Simulation summary

fluorinated α-Al2O3(0001), θ(F) = 10.2 nm⁻², reaction Al(CH3CN)2* + 3 F* → Al vacancy + AlF3(CH3CN)2(g) at a top Al atom (originally bonded to 3 F and 3 O), surface: rebuilt, cell area: 1.37 nm² by RPBE//r2SCAN+rVV10 (remark: not checked against measurements; a state may be metastable; the surface has many rebuilt forms, and lower ones may exist) → desorption energy of the etch product 2.99 eV
(100) ScF3 at the fivefold site, reaction Sc(CH3COO)* + 2 F* → Sc vacancy + ScF2(CH3COO)(g) at a top Sc atom (originally bonded to 5 F), surface unit cell of 1.62 nm² by r2SCAN+rVV10 (remark: not checked against measurements; includes a rearrangement of the surface; the vacancy's form may be peculiar to r2SCAN+rVV10) → desorption energy of the etch product 5.77 eV
5-fold site of α-AlF3(01-12), reaction Al(tfac)* + 2 F* → Al vacancy + AlF2(tfac)(g) (tfac = trifluoroacetylacetonate) at a top Al atom (originally bonded to 5 F), surface unit cell of 1.92 nm² by r2SCAN+rVV10 (remark: not checked against measurements) → desorption energy of the etch product 6.13 eV
β-ZrF4(100), reaction Zr(tfac)3* + F* → Zr vacancy + ZrF(tfac)3(g) (tfac = trifluoroacetylacetonate) at a top Zr atom (originally bonded to 6 F), 1.54 nm² cell by ωB97M-V//r2SCAN+rVV10 (remark: not checked against measurements; a state may be metastable; crowded by its periodic images) → desorption energy of the etch product 4.15 eV
HfO2(-111) (monoclinic, fluorinated surface, 18.3 F/nm²), reaction Hf(SCH3)3* + F* → Hf vacancy + HfF(SCH3)3(g) at a top Hf atom (originally bonded to 6 F; already out on the surface, 6.3 Å from its lattice site), surface: rebuilt, cell area: 1.31 nm² by ωB97M-V//r2SCAN+rVV10 (remark: not checked against measurements; includes a rearrangement of the surface; the surface has many rebuilt forms, and lower ones may exist; the surface is metastable, as it has a lower form) → desorption energy of the etch product 3.73 eV
CuCl(110), reaction Cu(en)* + Cl* → Cu vacancy + CuCl(en)(g) (en = ethylenediamine) at a top Cu atom (originally bonded to 3 Cl), 1.60 nm² cell by RPBE//r2SCAN+rVV10 (remark: not checked against measurements; the whole slab distorted, so it may not be the real surface) → desorption energy of the etch product 0.93 eV
HfOF2 in the amorphous phase, reaction Hf(HCOO)3* + F* → Hf vacancy + HfF(HCOO)3(g) at a top Hf atom (originally bonded to 6 F), surface unit cell of 1.39 nm² by HSE06-D3(BJ)//r2SCAN+rVV10 (remark: not checked against measurements; one site of one small amorphous model) → desorption energy of the etch product 3.86 eV
CuCl2(001) facet, reaction Cu(OiPr)* + Cl* → Cu vacancy + CuCl(OiPr)(g) at a top Cu atom (originally bonded to 4 Cl), surface unit cell of 1.67 nm² by RPBE//r2SCAN+rVV10 (remark: not checked against measurements; a lower magnetic state may exist; its electronic state is in doubt) → desorption energy of the etch product 0.66 eV
SnO2(110) (rutile, fluorinated, F coverage 9.3 nm⁻²), reaction Sn(HCOO)4* → Sn vacancy + Sn(HCOO)4(g) at a top Sn atom (originally bonded to 5 O and 1 F), surface unit cell of 1.29 nm² by rev-vdW-DF2//r2SCAN+rVV10 (remark: not checked against measurements; a state may be metastable; sensitive to the slab's thickness) → desorption energy of the etch product 2.05 eV
ZnF2(101) facet, reaction Zn(acac)2* → Zn vacancy + Zn(acac)2(g) at a top Zn atom (originally bonded to 5 F), surface unit cell of 1.32 nm² by r2SCAN+rVV10 (remark: not checked against measurements; a state may be metastable) → desorption energy of the etch product 3.35 eV
LaCl3(10-10) facet, reaction La(PEt3)2* + 3 Cl* → La vacancy + LaCl3(PEt3)2(g) at a top La atom (originally bonded to 8 Cl), surface unit cell of 1.96 nm² by RPBE//r2SCAN+rVV10 (remark: not checked against measurements; a state may be metastable) → desorption energy of the etch product -0.04 eV
β-ZrF4(100) carrying one extra ZrF4 formula unit, reaction Zr(CF3COO)4* → Zr(CF3COO)4(g) at the added Zr atom (originally bonded to 6 F), surface unit cell of 1.54 nm² by rev-vdW-DF2//r2SCAN+rVV10 (remark: not checked against measurements; a state may be metastable) → desorption energy of the etch product 2.76 eV